Relaxed structures from a DFT study of these cases:
- an As vacancy with added H near the interface of Al2O3 on cation-terminated In0.5Ga0.5As(001)
- an As vacancy near the interface of Al2O3 on cation-terminated In0.5Ga0.5As(001)

They can include metastable forms and reference structures, such as a clean host or a free molecule. Learned potentials proposed many of the starting structures, and made any amorphous part.

A periodic cell (Al58As47Ga28H3In28O98, charge +2), relaxed in r2SCAN:
262
Lattice="11.849 0 0 0 11.7451 0 0.4268 0.5867 31.418" pbc="T T T"
In 6.547 5.633 0.022
In 0.485 0.114 0.062
Ga 9.115 3.138 0.108
O 7.907 10.602 0.143
Ga 2.68 3.315 0.242
In 11.454 6.606 0.28
In 6.157 0.061 0.467
Ga 2.932 9.167 0.86
Ga 9.002 9.28 0.859
As 4.408 4.741 1.52
As 7.675 1.811 1.667
As 10.283 4.712 1.669
As 1.71 1.665 1.83
As 1.575 7.464 1.836
As 7.562 7.467 1.751
As 10.58 10.782 1.893
As 4.448 10.624 2.012
In 0.077 3.216 3.114
In 5.949 3.267 3.073
Ga 9.05 0.366 3.223
Ga 3.135 6.081 3.187
Ga 8.91 6.07 3.243
In 6.026 8.957 3.28
In 0.112 9.112 3.314
Ga 3.036 0.345 3.393
As 1.719 4.631 4.634
As 7.668 10.532 4.623
As 4.494 1.794 4.72
As 10.34 1.838 4.716
As 7.55 4.621 4.697
As 4.364 7.588 4.737
As 10.327 7.568 4.677
As 1.717 10.541 4.797
In 6.071 0.235 6.118
In 11.917 0.304 6.149
Ga 3.067 3.211 6.143
In 0.126 6.121 6.105
Ga 8.988 9.066 6.12
Ga 8.952 3.22 6.177
In 6.006 6.13 6.159
Ga 3.06 9.075 6.222
As 1.7 1.749 7.621
As 7.628 1.71 7.646
As 4.414 4.661 7.637
As 10.353 4.68 7.616
As 1.684 7.588 7.646
As 7.614 7.618 7.615
As 10.335 10.539 7.609
As 4.457 10.551 7.637
Ga 8.991 0.238 9.09
Ga 3.071 0.279 9.055
In 6.016 3.186 9.077
In 11.935 3.199 9.08
Ga 3.058 6.12 9.076
Ga 8.988 6.147 9.052
In 6.02 9.062 9.101
In 11.916 9.069 9.07
As 7.62 4.683 10.538
As 1.691 10.55 10.514
As 4.421 1.729 10.568
As 10.364 1.708 10.578
As 1.676 4.685 10.561
As 4.435 7.551 10.563
As 10.343 7.58 10.565
As 7.622 10.524 10.579
Ga 3.021 9.032 11.918
In 11.983 0.246 12.034
In 6.061 0.296 12.018
Ga 8.973 3.204 11.967
Ga 3.081 3.25 11.97
In 11.975 6.169 12.044
Ga 8.969 9.024 12.005
In 6.038 6.106 12.065
As 4.417 10.463 13.333
As 1.773 1.782 13.505
As 7.617 1.824 13.505
As 4.395 4.654 13.529
As 10.355 4.664 13.504
As 1.694 7.665 13.518
As 10.345 10.482 13.455
As 7.674 7.539 13.567
In 11.715 2.917 14.833
Ga 3.099 11.888 14.784
Ga 9.002 12.013 14.814
Ga 2.954 6.084 14.93
In 5.933 9.012 14.854
In 5.963 3.219 15.042
In 11.843 9.008 15.009
Ga 8.955 5.979 15.054
H 1.931 5.246 15.805
As 7.571 10.594 16.165
As 4.653 1.299 16.309
As 1.585 10.68 16.262
As 4.443 7.489 16.384
As 10.308 1.547 16.537
As 7.603 4.562 16.591
As 10.362 7.418 16.611
Ga 2.868 8.98 17.412
Ga 8.78 9.077 17.566
In 6.366 6.483 17.859
In 0.377 0.499 18.044
Ga 8.873 2.891 18.031
In 6.426 11.975 18.1
Ga 3.428 1.993 18.175
O 1.484 7.959 18.203
O 7.339 8.221 18.439
O 1.611 2.164 18.537
In 11.951 6.412 18.499
O 7.912 1.514 18.936
O 4.454 3.267 19.017
H 9.708 3.752 19.011
O 2.844 9.999 19.068
O 8.743 10.227 19.119
O 3.445 6.004 19.505
O 4.008 0.823 19.595
Al 1.369 9.028 19.603
O 5.761 10.452 19.643
O 0.706 4.735 19.675
Al 4.623 4.803 19.812
O 6.116 5.811 19.83
Al 7.215 9.374 19.812
O 11.504 9.351 19.846
Al 1.172 3.054 20.017
O 11.69 11.788 19.978
Al 4.003 10.866 20.123
Al 10.205 10.695 20.159
O 11.687 6.971 20.541
Al 4.422 2.278 20.71
Al 8.034 1.482 20.777
O 11.506 2.574 20.788
O 6.297 2.175 20.929
O 2.247 8.292 20.941
Al 3.128 6.804 20.975
O 9.611 0.532 21.119
O 2.606 3.007 21.069
O 7.167 8.267 21.219
Al 0.458 5.524 21.269
O 4.792 4.02 21.429
Al 6.215 6.726 21.394
Al 10.994 8.398 21.398
O 9.574 9.576 21.408
O 8.582 3.117 21.497
Al 11.465 0.915 21.67
O 3.198 10.605 21.761
Al 10.313 3.312 21.944
Al 6.742 3.695 21.948
O 7.388 11.902 21.925
O 2.121 5.671 21.959
O 4.56 6.938 21.989
O 4.346 1.125 22.182
O 10.961 4.933 22.25
O 1.301 0.951 22.387
O 6.946 5.453 22.388
Al 3.065 4.12 22.463
O 9.899 7.439 22.507
Al 8.49 8.586 22.528
O 0.366 9.079 22.538
Al 2.183 9.236 22.46
Al 6.032 1.051 22.652
Al 9.02 11.505 22.831
Al 2.883 12.054 22.864
O 10.9 11.449 23.016
O 11.049 2.298 23.205
O 6.544 2.68 23.378
Al 10.284 6.069 23.526
O 1.619 3.775 23.616
O 2.907 8.116 23.637
O 4.17 4.77 23.716
O 8.586 9.984 23.694
Al 1.105 2.073 23.806
Al 3.835 6.58 23.845
O 7.62 7.709 23.848
Al 11.851 10.26 23.836
O 8.868 1.194 23.947
O 1.86 10.38 24.039
Al 7.264 6.016 24.084
O 8.958 5.199 24.254
O 2.839 1.307 24.362
O 11.784 6.385 24.437
O 6.221 12.189 24.395
Al 7.362 1.778 24.636
O 5.332 6.827 24.733
Al 1.202 5.133 24.755
Al 10.345 1.688 24.906
Al 2.449 9.015 25.1
Al 8.207 8.951 25.122
O 12.124 1.451 25.225
O 11.06 9.577 25.24
Al 5.063 4.622 25.254
O 6.818 4.774 25.26
O 2.654 5.969 25.262
O 6.393 9.547 25.406
O 9.512 7.573 25.552
Al 8.565 4.149 25.718
Al 11.442 7.793 25.715
O 10.277 3.371 25.762
Al 3.722 1.457 25.904
Al 5.437 8.166 25.916
Al 6.109 11.218 25.882
O 4.662 3.01 25.975
O 7.868 2.528 26.09
O 1.284 8.343 26.205
O 3.769 8.771 26.213
O 9.776 0.505 26.268
O 1.067 4.311 26.322
O 4.596 11.794 26.547
O 8.627 9.706 26.712
Al 10.316 10.518 26.716
Al 0.763 1.059 26.849
O 4.564 5.353 26.902
Al 2.653 5.112 27.04
O 2.419 1.494 27.133
Al 11.441 3.679 27.099
O 11.181 6.578 27.052
Al 9.415 6.655 27.061
O 6.62 7.462 27.082
O 12.124 11.184 27.067
O 6.973 12.06 27.216
O 8.77 5.039 27.262
Al 8.492 1.274 27.382
Al 2.635 8.106 27.599
Al 4.892 3.66 27.75
O 11.568 2.079 27.867
O 1.949 6.466 27.986
Al 5.639 6.327 28.128
Al 7.665 8.832 28.051
O 3.139 3.813 28.219
O 10.852 9.453 28.218
O 4.206 7.561 28.391
O 6.085 9.704 28.437
Al 5.444 12.105 28.375
O 4.943 2.089 28.48
O 6.308 4.609 28.473
Al 12.141 6.214 28.458
O 8.899 7.463 28.474
O 8.851 2.661 28.552
Al 0.391 10.422 28.627
Al 8.053 4.216 28.731
O 11.775 4.503 28.694
O 1.989 9.53 28.686
Al 3.108 1.955 28.771
O 9.265 12.039 28.816
Al 10.572 1.425 29.232
O 3.738 11.904 29.157
Al 5.219 8.562 29.432
Al 10.023 8.476 29.472
O 8.463 9.496 29.537
O 6.213 7.11 29.746
O 11.462 7.188 29.688
O 11.771 11.782 29.721
Al 3.048 10.472 29.769
Al 8.107 11.156 29.801
O 6.548 12.02 29.843
O 1.743 2.139 29.925
Al 0.657 3.544 30.032
O 8.35 4.748 30.445
O 10.913 2.683 30.579
O 4.201 9.374 30.587
H 4.152 3.26 30.693
O 1.508 4.659 31.08
O 10.485 8.813 31.194
O 2.154 10.773 31.253

A periodic cell (Al58As47Ga28H3In28O98, charge +2), relaxed in r2SCAN:
262
Lattice="11.849 0 0 0 11.7451 0 0.4268 0.5867 31.418" pbc="T T T"
In 0.474 0.115 0.048
In 6.546 5.627 0.013
Ga 9.112 3.135 0.1
O 7.904 10.605 0.128
Ga 2.668 3.313 0.228
In 11.454 6.602 0.271
In 6.154 0.064 0.45
Ga 8.997 9.281 0.842
Ga 2.927 9.172 0.857
As 4.401 4.742 1.511
As 7.669 1.81 1.66
As 10.279 4.712 1.662
As 7.558 7.468 1.74
As 1.702 1.666 1.821
As 1.571 7.466 1.83
As 10.572 10.784 1.885
As 4.447 10.631 2.004
In 0.073 3.219 3.105
In 5.944 3.27 3.061
Ga 9.043 0.368 3.215
Ga 3.134 6.086 3.178
Ga 8.907 6.074 3.232
In 6.024 8.961 3.268
In 0.107 9.115 3.302
Ga 3.033 0.351 3.381
As 1.716 4.636 4.625
As 7.663 10.536 4.619
As 4.489 1.8 4.712
As 10.335 1.841 4.711
As 7.546 4.625 4.686
As 4.363 7.595 4.731
As 10.323 7.573 4.669
As 1.714 10.546 4.784
In 6.065 0.244 6.111
In 11.914 0.305 6.138
Ga 3.065 3.22 6.133
In 0.125 6.127 6.093
In 6.008 6.137 6.147
Ga 8.987 9.073 6.111
Ga 8.944 3.226 6.167
Ga 3.057 9.086 6.211
As 7.62 1.719 7.641
As 1.699 1.753 7.61
As 4.414 4.672 7.628
As 10.348 4.688 7.603
As 1.679 7.6 7.634
As 7.615 7.625 7.608
As 10.333 10.544 7.605
As 4.45 10.562 7.634
Ga 8.995 6.16 9.044
Ga 8.986 0.246 9.08
Ga 3.065 0.291 9.054
In 6.008 3.195 9.073
In 11.924 3.195 9.059
Ga 3.064 6.143 9.056
In 6.026 9.08 9.088
In 11.913 9.072 9.067
As 1.669 4.701 10.521
As 7.629 4.689 10.523
As 1.671 10.568 10.515
As 4.416 1.741 10.572
As 10.359 1.712 10.567
As 4.436 7.572 10.555
As 10.345 7.588 10.575
As 7.627 10.531 10.575
Ga 3.026 3.254 11.937
Ga 3.041 9.08 11.902
In 6.063 0.3 12.016
Ga 8.977 3.21 11.96
In 6.077 6.148 12.035
In 11.965 6.135 12.03
Ga 8.967 9.034 12.015
In 11.948 0.243 12.05
As 4.416 10.492 13.351
As 1.733 1.802 13.489
As 7.638 1.819 13.487
As 4.442 4.619 13.48
As 10.355 4.66 13.513
As 1.654 7.695 13.503
As 10.311 10.486 13.494
As 7.66 7.579 13.59
Ga 3.366 6.422 14.64
Ga 3.136 11.984 14.782
In 11.648 2.86 14.852
In 5.993 9.131 14.903
Ga 8.947 12.002 14.879
In 5.978 3.152 15.041
Ga 8.965 6.004 15.047
In 11.838 9.055 15.065
As 1.632 10.713 16.24
As 7.421 10.778 16.327
As 4.513 1.454 16.371
As 7.638 4.529 16.545
As 4.511 7.546 16.454
As 10.328 1.475 16.584
As 10.345 7.459 16.611
H 2.563 4.259 16.847
Ga 2.857 9.012 17.432
Ga 8.745 9.161 17.524
Ga 3.122 2.991 17.613
In 6.475 6.433 17.858
Ga 8.873 2.837 18.033
In 0.512 0.504 18.081
O 1.478 7.978 18.204
In 6.078 0.432 18.349
O 7.389 8.19 18.415
O 1.609 2.236 18.512
In 11.931 6.437 18.52
O 7.865 1.513 18.936
O 4.394 3.338 18.943
H 9.682 3.742 18.997
O 2.831 10.013 19.087
O 8.768 10.201 19.129
O 3.455 6.057 19.497
O 4.306 0.716 19.598
Al 1.368 9.034 19.622
O 0.7 4.755 19.68
O 5.748 10.291 19.674
Al 4.622 4.843 19.8
O 6.132 5.821 19.824
Al 7.243 9.334 19.796
O 11.505 9.357 19.853
Al 1.153 3.061 20.007
O 11.704 11.799 19.98
Al 10.212 10.701 20.154
Al 4.051 10.802 20.16
Al 4.383 2.263 20.583
O 11.699 6.988 20.558
Al 8.034 1.5 20.771
O 11.494 2.582 20.787
O 6.29 2.212 20.895
O 2.596 2.998 21.034
Al 3.134 6.824 20.983
O 2.253 8.311 20.959
O 9.611 0.537 21.111
O 7.212 8.238 21.212
Al 0.467 5.533 21.28
O 4.772 4.029 21.386
Al 6.225 6.733 21.394
Al 10.994 8.414 21.41
O 9.584 9.6 21.429
O 8.581 3.13 21.492
Al 11.458 0.924 21.673
O 3.212 10.616 21.792
Al 10.307 3.322 21.943
Al 6.721 3.707 21.924
O 7.37 11.933 21.911
O 2.136 5.672 21.953
O 4.572 6.95 21.989
O 4.314 1.204 22.165
O 10.962 4.942 22.251
O 1.293 0.956 22.385
Al 3.085 4.1 22.433
O 6.939 5.454 22.385
O 9.904 7.448 22.514
Al 8.494 8.589 22.53
O 0.365 9.093 22.543
Al 2.182 9.252 22.484
Al 6.001 1.09 22.616
Al 9.009 11.505 22.817
Al 2.894 12.096 22.841
O 10.891 11.462 23.029
O 11.043 2.305 23.202
O 6.534 2.698 23.359
Al 10.282 6.073 23.528
O 1.624 3.772 23.596
O 2.905 8.111 23.644
O 4.176 4.764 23.697
O 8.567 9.992 23.694
Al 1.099 2.075 23.805
Al 3.834 6.573 23.834
O 7.616 7.709 23.847
Al 11.844 10.268 23.845
O 8.855 1.195 23.935
Al 7.26 6.014 24.08
O 1.843 10.366 24.066
O 8.955 5.199 24.251
O 6.191 0.459 24.371
O 2.827 1.306 24.363
O 11.786 6.383 24.436
Al 7.346 1.783 24.61
Al 1.206 5.125 24.74
O 5.327 6.82 24.731
Al 10.336 1.68 24.891
Al 2.439 9.004 25.11
Al 8.197 8.952 25.119
O 12.115 1.453 25.221
Al 5.057 4.622 25.245
O 11.048 9.572 25.242
O 6.813 4.773 25.258
O 2.658 5.956 25.255
O 6.38 9.548 25.401
O 9.505 7.568 25.549
Al 8.557 4.143 25.709
Al 11.436 7.789 25.715
O 10.266 3.363 25.755
Al 3.714 1.456 25.897
Al 5.429 8.163 25.908
Al 6.093 11.225 25.854
O 4.653 3.01 25.968
O 7.855 2.521 26.075
O 1.276 8.331 26.214
O 3.762 8.76 26.222
O 9.767 0.498 26.254
O 1.063 4.303 26.308
O 4.585 11.791 26.539
O 8.617 9.699 26.712
Al 10.305 10.513 26.713
Al 0.755 1.054 26.841
O 4.559 5.349 26.9
Al 2.649 5.104 27.031
O 11.171 6.569 27.047
O 2.411 1.489 27.128
Al 11.435 3.672 27.083
Al 9.406 6.647 27.055
O 6.607 7.462 27.081
O 12.114 11.18 27.064
O 6.962 12.053 27.199
O 8.762 5.031 27.257
Al 8.481 1.265 27.36
Al 2.627 8.097 27.604
Al 4.887 3.656 27.743
O 11.562 2.075 27.861
O 1.944 6.454 27.983
Al 7.655 8.824 28.049
Al 5.63 6.322 28.126
O 3.132 3.807 28.214
O 10.845 9.447 28.215
Al 12.134 6.205 28.449
O 4.195 7.553 28.404
O 6.081 9.701 28.445
Al 5.436 12.097 28.359
O 4.937 2.084 28.471
O 8.847 2.649 28.544
O 6.302 4.603 28.472
O 8.891 7.454 28.469
Al 12.229 10.42 28.623
Al 8.047 4.206 28.722
O 11.767 4.495 28.682
O 1.978 9.525 28.69
Al 3.103 1.95 28.762
O 9.255 12.027 28.796
Al 10.551 1.427 29.216
O 3.731 11.899 29.151
Al 5.213 8.558 29.435
Al 10.017 8.467 29.466
O 8.457 9.486 29.538
O 6.209 7.106 29.744
O 11.454 7.178 29.683
O 11.756 11.782 29.716
Al 3.041 10.47 29.765
Al 8.097 11.148 29.785
O 6.542 12.021 29.829
O 1.74 2.136 29.922
Al 0.649 3.538 30.017
O 8.345 4.74 30.438
O 10.904 2.68 30.571
O 4.194 9.374 30.588
H 4.15 3.267 30.686
O 1.495 4.656 31.069
O 10.485 8.809 31.188
O 2.149 10.777 31.25

A periodic cell (Al58As47Ga28H3In28O98, charge +2), relaxed in r2SCAN:
262
Lattice="11.849 0 0 0 11.7451 0 0.4268 0.5867 31.418" pbc="T T T"
In 0.476 0.13 0.049
In 6.532 5.645 0.011
Ga 9.103 3.152 0.101
O 7.895 10.614 0.14
Ga 2.665 3.332 0.237
In 11.453 6.608 0.271
In 6.149 0.074 0.469
Ga 2.917 9.177 0.846
Ga 8.992 9.29 0.849
As 4.401 4.75 1.521
As 7.669 1.822 1.667
As 10.275 4.721 1.666
As 7.554 7.476 1.745
As 1.702 1.675 1.826
As 1.568 7.473 1.832
As 10.572 10.792 1.885
As 4.437 10.629 2.006
In 0.069 3.225 3.113
In 5.944 3.277 3.072
Ga 9.046 0.374 3.22
Ga 3.13 6.092 3.186
Ga 8.904 6.081 3.239
In 6.019 8.966 3.276
In 0.104 9.122 3.306
Ga 3.03 0.351 3.389
As 1.716 4.639 4.635
As 7.665 10.538 4.623
As 4.491 1.798 4.719
As 10.338 1.842 4.72
As 7.549 4.628 4.697
As 4.363 7.594 4.742
As 10.324 7.577 4.676
As 1.713 10.545 4.795
In 6.071 0.244 6.119
Ga 3.067 3.216 6.142
In 0.125 6.131 6.105
Ga 8.988 9.074 6.123
In 11.915 0.305 6.151
Ga 8.947 3.227 6.179
In 6.008 6.136 6.162
Ga 3.056 9.081 6.223
As 1.703 1.75 7.622
As 4.419 4.661 7.641
As 10.356 4.684 7.615
As 7.619 7.621 7.621
As 10.336 10.543 7.62
As 4.457 10.554 7.637
As 7.628 1.715 7.654
As 1.68 7.597 7.656
Ga 8.995 0.246 9.102
Ga 3.076 0.281 9.057
In 6.016 3.187 9.092
In 11.929 3.191 9.079
Ga 3.06 6.121 9.073
Ga 9.001 6.154 9.056
In 6.027 9.072 9.1
In 11.919 9.08 9.091
As 7.656 4.664 10.54
As 1.682 10.584 10.533
As 4.425 1.719 10.585
As 10.374 1.707 10.598
As 1.683 4.671 10.556
As 4.437 7.552 10.559
As 10.353 7.579 10.583
As 7.624 10.53 10.586
Ga 3.039 9.065 11.895
In 6.07 0.293 12.045
Ga 3.029 3.196 11.976
Ga 9.006 3.199 12.01
In 6.083 6.117 12.025
In 11.958 6.11 12.044
Ga 8.97 9.033 12.012
In 11.998 0.288 12.097
As 4.407 10.469 13.358
As 7.635 1.816 13.528
As 4.452 4.578 13.49
As 1.648 7.691 13.494
As 10.36 10.479 13.459
As 1.746 1.82 13.613
As 10.387 4.633 13.556
As 7.658 7.556 13.562
Ga 3.38 6.417 14.578
Ga 9.055 0.283 14.838
Ga 3.077 11.871 14.833
In 5.967 9.061 14.882
Ga 8.999 6.038 15.033
In 11.832 3.1 15.113
In 6.006 3.195 15.107
In 11.787 9.005 15.076
As 7.622 10.602 16.191
As 4.674 1.264 16.326
As 1.605 10.587 16.311
As 4.484 7.479 16.438
H 0.81 4.608 16.533
As 10.377 1.501 16.581
As 7.692 4.546 16.572
As 10.379 7.37 16.647
Ga 2.852 8.898 17.539
Ga 8.817 9.053 17.591
In 0.48 5.851 17.873
In 6.471 6.434 17.855
Ga 8.935 2.844 18.046
In 0.435 0.37 18.116
O 1.443 7.726 18.146
In 6.452 11.956 18.135
Ga 3.442 1.941 18.195
O 7.358 8.208 18.453
O 1.62 2.098 18.556
O 7.919 1.521 18.952
O 4.443 3.257 19.006
H 9.741 3.756 19.005
O 3.17 9.903 18.976
O 8.728 10.237 19.117
O 3.443 5.992 19.468
O 4.038 0.812 19.618
O 0.711 4.695 19.625
Al 0.899 8.345 19.688
O 5.865 10.512 19.696
Al 4.623 4.792 19.79
O 6.116 5.802 19.817
O 11.289 9.291 19.787
Al 7.241 9.373 19.825
Al 1.178 3.008 20.022
O 11.682 11.731 20.037
Al 4.064 10.831 20.109
Al 10.154 10.712 20.169
O 11.796 7.079 20.573
Al 4.42 2.273 20.719
Al 8.023 1.492 20.792
O 11.5 2.558 20.773
O 2.24 8.294 20.845
O 6.291 2.185 20.935
Al 3.142 6.814 20.939
O 9.596 0.555 21.121
O 2.607 2.996 21.068
Al 0.463 5.548 21.175
O 7.151 8.264 21.228
O 4.785 4.032 21.416
Al 6.208 6.722 21.378
Al 10.877 8.43 21.435
O 8.574 3.136 21.491
O 9.492 9.649 21.471
Al 11.452 0.91 21.678
O 3.221 10.608 21.745
Al 10.312 3.322 21.914
Al 6.737 3.704 21.944
O 2.12 5.665 21.897
O 7.379 11.922 21.949
O 4.558 6.948 21.964
O 4.336 1.147 22.203
O 10.953 4.966 22.159
O 1.29 0.956 22.387
Al 3.056 4.131 22.443
O 6.941 5.463 22.382
Al 2.156 9.253 22.359
O 9.822 7.44 22.486
O 0.325 9.123 22.48
Al 8.418 8.616 22.564
Al 6.019 1.066 22.666
Al 9.001 11.505 22.839
Al 2.874 12.044 22.856
O 10.876 11.478 23.04
O 11.041 2.331 23.196
O 6.536 2.701 23.382
Al 10.277 6.058 23.471
O 1.61 3.791 23.6
O 2.858 8.116 23.564
O 4.154 4.788 23.698
O 8.545 10.004 23.736
Al 1.106 2.085 23.799
Al 3.811 6.597 23.82
Al 11.846 10.28 23.819
O 8.857 1.212 23.947
O 7.583 7.724 23.877
O 1.845 10.391 23.995
Al 7.266 6.022 24.073
O 8.958 5.207 24.233
O 6.207 0.467 24.409
O 2.824 1.308 24.361
O 11.755 6.393 24.405
Al 7.355 1.797 24.638
Al 1.186 5.148 24.734
O 5.296 6.838 24.727
Al 10.338 1.705 24.891
Al 2.424 9.011 25.037
O 12.115 1.477 25.218
Al 5.051 4.651 25.237
O 2.633 5.993 25.239
Al 8.18 8.963 25.153
O 11.046 9.589 25.219
O 6.811 4.796 25.255
O 6.371 9.566 25.424
O 9.488 7.597 25.562
Al 8.561 4.165 25.71
Al 11.417 7.805 25.694
O 10.268 3.388 25.754
Al 3.711 1.474 25.897
Al 5.415 8.177 25.908
Al 6.095 11.238 25.891
O 4.647 3.034 25.962
O 7.857 2.549 26.093
O 1.266 8.354 26.163
O 3.742 8.79 26.162
O 9.767 0.523 26.264
O 1.055 4.333 26.306
O 4.586 11.819 26.559
O 8.616 9.728 26.728
Al 10.307 10.534 26.704
Al 0.752 1.078 26.839
O 4.549 5.374 26.889
Al 2.64 5.134 27.022
O 11.17 6.592 27.037
O 2.407 1.513 27.129
Al 11.433 3.697 27.087
Al 9.403 6.672 27.063
O 6.615 7.479 27.071
O 12.11 11.201 27.051
O 6.963 12.081 27.224
O 8.762 5.054 27.256
Al 8.485 1.289 27.377
Al 2.618 8.136 27.557
Al 4.877 3.682 27.735
O 11.56 2.099 27.86
O 1.941 6.494 27.964
Al 5.629 6.344 28.11
Al 7.659 8.847 28.06
O 3.123 3.837 28.207
O 10.847 9.467 28.21
O 4.2 7.597 28.346
Al 12.135 6.235 28.441
O 6.088 9.719 28.45
Al 5.432 12.137 28.377
O 4.929 2.118 28.479
O 8.852 2.678 28.55
O 6.298 4.626 28.456
O 8.891 7.474 28.481
Al 12.23 10.444 28.612
Al 8.042 4.229 28.721
O 11.771 4.524 28.683
O 1.981 9.555 28.659
Al 3.095 1.98 28.765
O 9.253 12.057 28.816
Al 10.556 1.45 29.222
O 3.727 11.929 29.162
Al 5.201 8.575 29.419
Al 10.022 8.491 29.47
O 8.463 9.511 29.544
O 6.18 7.115 29.739
O 11.46 7.204 29.679
O 11.763 11.804 29.708
Al 3.035 10.49 29.754
Al 8.092 11.171 29.796
O 6.536 12.044 29.845
O 1.734 2.164 29.924
Al 0.646 3.566 30.024
O 8.334 4.759 30.439
O 10.903 2.705 30.573
O 4.179 9.382 30.573
H 4.139 3.287 30.685
O 1.494 4.681 31.078
O 10.483 8.82 31.194
O 2.138 10.782 31.24
